With rev-vdW-DF2, we obtain for BH2 adsorbed on (110)-oriented molybdenum after prior adsorption of 2.3 C₅H₅ groups per nm² (1.75 nm² cell) a shortest B-Mo distance (adsorbate B, surface Mo) of 2.15 angstrom, a shortest H-Mo distance (adsorbate H, surface Mo) of 2.11 angstrom and a r_max(B–H), adsorbate-internal bonds of 1.25 angstrom.